## Cs<sub>2</sub>PoBr<sub>2</sub>Cl<sub>4</sub> (I4/mmm, tetragonal)
r2SCAN+rVV10 shifted to the HSE06 gap results
refractive index n (λ → ∞): 1.99
electronic dielectric constant: 3.97
index of refraction at 589 nm: 2.08
static electronic birefringence: 0.118
birefringence (λ = 589 nm): 0.163
Abbe coefficient: 14

## Bi<sub>2</sub>FeO(SeO<sub>3</sub>)<sub>2</sub>Cl<sub>3</sub> (P2<sub>1</sub>/m, monoclinic)
r2SCAN+U+rVV10 results
elastic constant C<sub>46</sub>: -0.6 GPa

## KGdGeSe4 (P21)
r2SCAN+rVV10 results
net magnetic moment μ: 0.00 Bohr magnetons per atom

## Sr<sub>2</sub>AuGa<sub>7</sub> (P-4m2, tetragonal)
r²SCAN results
plasma frequency: 4.67 eV
rms Fermi velocity ⟨v_F²⟩^(1/2): 7.75 ×10⁵ m/s
figure of merit ρ<sub>0λ</sub>: 18.6 ×10⁻¹⁶ Ω m²
minimum plasma frequency: 3.18 eV
maximum plasma frequency: 5.26 eV
best-axis ρλ: 15.2 ×10⁻¹⁶ Ω m²

## Y<sub>2</sub>NiCoO<sub>6</sub> (P2<sub>1</sub>/c, monoclinic)
r2SCAN+U shifted to the HSE06 gap results
n(589 nm, E ⊥ ab): 3.76
real part of the refractive index for E ∥ a at 589 nm: 4.09
n (E ∥ b, λ = 589 nm): 4.62

## Fe<sub>10</sub>O<sub>9</sub>F<sub>11</sub> (P1, triclinic)
r2SCAN+U results
distance to the convex hull: 23 meV atom⁻¹
mass density: 4.53 g/cc

## C<sub>16</sub>H<sub>13</sub>N<sub>3</sub>O<sub>5</sub>S (P-1, triclinic)
r2SCAN+rVV10 results
volume per atom: 9.5 Å3/atom

## C<sub>12</sub>H<sub>8</sub>Cl<sub>2</sub>N<sub>2</sub> (P2<sub>1</sub>/c, monoclinic)
r2SCAN+rVV10 results
dE_g/dP: -47.0 meV/GPa
computed ∂E<sub>g</sub>/∂(ln V): 0.55 eV
computed slope of the minimum direct gap vs. ln(V/V<sub>0</sub>): 0.44 eV
K: 11.6 GPa

## Nb<sub>2</sub>MoFe (P4/mmm, tetragonal)
r²SCAN results
distance between the nearest niobium and iron atoms: 2.72 Å
distance between the nearest niobium and molybdenum atoms: 2.75 Å

## K₄CuAgAs₂ (C2/m, no. 12)
r2SCAN+rVV10 results
distance to the convex hull: 1 meV atom⁻¹
cohesive energy: 2.60 eV per atom
mass density: 3.54 g/cc

## NbNiIrAl (I-4m2, tetragonal)
r²SCAN results
mean net atomic charge of Nb from Bader analysis: 1.29 e
mean net atomic charge of Ni from Bader analysis: -0.49 e
mean net atomic charge of Ir from Bader analysis: -2.58 e
mean net atomic charge of Al from Bader analysis: 1.78 e

## Ca<sub>2</sub>LuRuO<sub>6</sub> (C2/m, monoclinic)
HSE06 results
computed bandgap energy: 2.38 eV

## TaVRh<sub>2</sub> (P4/mmm, tetragonal)
r²SCAN results
C<sub>abs</sub>/V of a small sphere in water (400–700 nm): 9.5 μm²/μm³
C<sub>abs</sub>/V of a small sphere in water (700–1350 nm): 4.2 μm²/μm³

## BaLaCuO<sub>3</sub> (Cmcm, orthorhombic)
r²SCAN results
remark: elastically unstable
elastic constant C<sub>11</sub>: 110 GPa
elastic constant C<sub>12</sub>: 23.5 GPa
elastic constant C<sub>13</sub>: 40.8 GPa
elastic constant C<sub>22</sub>: 56.0 GPa
elastic constant C<sub>23</sub>: 36.1 GPa
elastic constant C<sub>33</sub>: 169 GPa

## Y<sub>2</sub>OS<sub>2</sub> (P2<sub>1</sub>/c, monoclinic)
r²SCAN results
bulk modulus K: 96 GPa

## TaGe (P213)
r²SCAN results
shear modulus: 98.7 GPa
E-modulus: 252 GPa
Poisson's ratio σ: 0.28
mass density: 12.6 g/cc
K: 188 GPa
universal anisotropy index A^U: 0.10

## Y<sub>2</sub>InAl (P4/mmm, tetragonal)
r²SCAN results
volume per atom: 25.0 Å3/atom

## Zr<sub>3</sub>CoN (Cmcm, orthorhombic)
r2SCAN+SOC results
cobalt orbital moment m<sub>orb</sub> for S ∥ a: 0.049 μB
orbital magnetic moment of cobalt with spins along the b axis: 0.052 μB

## Sr<sub>2</sub>NiPt<sub>4</sub>Si<sub>3</sub> (P-4m2, tetragonal)
r²SCAN results
remark: metallic, and in good metals electrons carry most of the heat
Pugh's ductility index (B/G): 3.62
longitudinal wave velocity: 4.21 km/s
shear wave velocity: 1.89 km/s
average sound velocity: 2.13 km/s
Debye characteristic temperature: 242 K
minimum phonon thermal conductivity: 0.64 W m-1 K-1

## Mg<sub>2</sub>Zn<sub>17</sub> (R-3m, rhombohedral)
r²SCAN results
hyperbolic bandwidth: 0.00 eV
average imaginary part of the interband relative permittivity (800–2500 nm): 77

## Zr<sub>3</sub>CSb (Cmcm, orthorhombic)
r²SCAN results
plasma frequency: 3.10 eV
rms Fermi velocity ⟨v_F²⟩^(1/2): 3.94 ×10⁵ m/s
figure of merit ρ<sub>0λ</sub>: 21.7 ×10⁻¹⁶ Ω m²
minimum plasma frequency: 2.23 eV
maximum plasma frequency: 4.03 eV
best-axis ρλ: 13.4 ×10⁻¹⁶ Ω m²

## FePO4 (Pbca)
r2SCAN+U results
m*<sub>DOS</sub> (electrons): 34 mₑ
300 K effective density of conduction-band states N<sub>C</sub>: 4.9e+21 per cm³
energy of the next same-spin conduction band above the lowest conduction band: 0.00 eV
hole effective mass: 4.9 mₑ
hole DOS effective mass: 3.9 mₑ
effective density of states at the valence band edge at 300 K: 1.9e+20 per cm³

## Sr<sub>5</sub>PdPt (P2<sub>1</sub>/m, monoclinic)
r²SCAN results
density of states at the Fermi level: 0.52 per eV per atom

## ZrIrGe<sub>2</sub> (Immm, orthorhombic)
r²SCAN results
color coordinate L*: 76
a* (CIELAB colour): 0.00
colour coordinate b*: 1
chroma (C*<sub>ab</sub>): 1